DFT results

transition-state theory on rev-vdW-DF2//r2SCAN+rVV10 (no better than guessing on published processes) run on bare Mo(110) surface versus a methylated amorphous SiO2 surface used to model SiOCH, with 2.8 Si-CH3 and 1.4 OH per nm², initial uptake of bis(ethylcyclopentadienyl)ruthenium after the inhibitor pyridine (100 Pa; a layer with a one-molecule gap in each cell wherever it stays), P_prec = 10 Pa (remark: this method missed its lab check on sticking probabilities; first steps on ideal surfaces, not a film's selectivity; one patch of a glass that a learned potential made; the slab may have a lower form; this approach missed its lab check on selectivity; uptake on Mo(110) may be too high; uptake on SiOCH may be too high) finished: decadic logarithm of the uptake rate ratio r(Mo(110))/r(SiOCH) at 250 °C = 11.5, decadic logarithm of the uptake rate ratio r(Mo(110))/r(SiOCH) at 350 °C = 8.9